Computed values

D019 Fe<sub>3</sub>Ga, +1.5% biaxial strain in the (0001) plane by GAM → net spin moment 2.0 μ_B/atom
cubic V<sub>6</sub>PdGa (space group Pm-3, no. 200) by PBEsol+SOC → net spin moment 0.1 μ_B/atom
Ti3VCrN5 (space group R3m), +2% biaxial strain in the (0001) plane by r²SCAN → net spin moment 0.4 μ_B/atom
orthorhombic Ru<sub>3</sub>Co<sub>5</sub> (space group Cmmm, no. 65) by mBEEF → net spin moment 1.4 μ_B/atom
hexagonal Co<sub>7</sub>Pd (space group P-6m2, no. 187), +1% biaxial strain in the (10-10) plane by TM → net spin moment 1.5 μ_B/atom
hexagonal MnFe<sub>6</sub>Ge<sub>6</sub> (space group P6/mmm, no. 191) by GGA-PBEsol → net spin moment 0.9 μ_B/atom
tetragonal UNi<sub>5</sub>Al<sub>2</sub> (space group I4/mmm, no. 139) by r²SCAN → net spin moment 0.2 μ_B/atom
hexagonal Cr<sub>5</sub>Ge<sub>3</sub>C (space group P6<sub>3</sub>/mcm, no. 193), -2.4% uniaxial strain along [0001] by r²SCAN → net spin moment 0.8 μ_B/atom
tetragonal RbSbV<sub>2</sub>O<sub>6</sub> (space group I-42m, no. 121) by rSCAN → net spin moment 0.2 μ_B/atom
tetragonal W<sub>2</sub>MnPtNi<sub>2</sub> (space group P4mm, no. 99), +0.8% biaxial strain in the (100) plane by HSE → net spin moment 0.0 μ_B/atom
tetragonal Ti<sub>2</sub>CrIr<sub>2</sub>CuGa<sub>2</sub> (space group P-4m2, no. 115) by r²SCAN → net spin moment 0.2 μ_B/atom
cubic ScTiMn<sub>4</sub> (space group F-43m, no. 216), spins parallel by BLYP → net spin moment 0.4 μ_B/atom